[r2SCAN] amorphous In-Ga-Zn oxide (In:Ga:Zn = 4:1:1), O atom (bonded to 3 In; 3.11 Å from the defect) at an O vacancy (charge 0; the missing O was bonded to 2 In and 1 Ga; nearest metals In at 1.3 Å, In at 1.9 Å, Ga at 2.6 Å, Zn at 3.1 Å and In at 3.9 Å) (remark: not checked against measurements; a learned potential made the glass; with the core hole its sign may differ): initial-state O 1s core-level shift (CLS) from the mean O binding energy in the defect-free film = -0.45 eV, initial-state oxygen 1s core-electron binding energy minus that of the same atom without the defect = 0.06 eV
[ωB97M-V//ωB97X-D3(BJ)] gaseous Si(allyl)Cl2, name: (allyl)dichlorosilicon (remark: not checked against measurements): electron affinity (adiabatic) = 2.47 eV
[r2SCAN molecular dynamics] initially bare Al(111), then modified (added F: 7.3 per nm²), recoil ejection of AlF from the surface, kick along the outward normal to the group AlF as a whole with ligands that it shared with its neighbours, which has 7 Al-Al and 1 F-Al bonds to the surface and whose Al lies 4.69 Å below the highest atom, 0.83 nm² cell at 0 K, one trajectory after a recoil of 5.364 eV: normal translational energy of AlF at t = 12.7 fs = 4.62 eV, normal translational energy of AlF at t = 23.1 fs = 3.71 eV, normal translational energy of AlF at t = 37.01 fs = 2.72 eV, normal translational energy of AlF at t = 53.89 fs = 1.88 eV, normal translational energy of AlF at t = 74.13 fs = 1.24 eV, normal translational energy of AlF at t = 97.78 fs = 0.83 eV
[r2SCAN+rVV10] hydroxylated α-Al₂O₃(0001) surface with 15.3 bridging OH groups per nm², C atom (in a molecule with no bond to the surface; bonded to H and 2 C; one of 3 alike) of intact adsorbed Ir(acac)3, coverage 0.73 per nm²: length of the C–H bond = 1.08 Å, bond distance R(C–C) = 1.40 Å, z coordinate relative to the highest non-hydrogen atom of the slab without adsorbate = 4.9 Å